Calculated properties

crystal	symmetry	theory	E_form [eV per atom]
cubic Ca2Pd6B (calcium palladium boride)	Fm-3m, No. 225	PBEsol	-0.67
triclinic Cd2As2O7	P-1, No. 2	PBEsol	-1.28